Calculated properties

[GGA-PBEsol] AlIn2As2Sb (Imm2, no. 44): shear modulus (Hill average) = 27.07 GPa, Young's modulus (Hill average) = 69.69 GPa, Poisson's ratio (Hill average) = 0.287, Vickers hardness (empirical estimate) = 4.087 GPa, longitudinal speed of sound in a polycrystal = 4.195 km/s, transverse speed of sound in a polycrystal = 2.292 km/s
[HSE12s] Ti3Au intermetallic (P4/mmm, no. 123), +2% equibiaxial strain in (001), other strain components zero: density of states within about 0.2 eV of the Fermi level = 0.564 states/eV per atom, mean Fermi velocity = 2.754 10⁵ m/s, energy relative to the unstrained cell = 12.97 meV/atom, mean in-plane stress, positive in tension = 5.865 GPa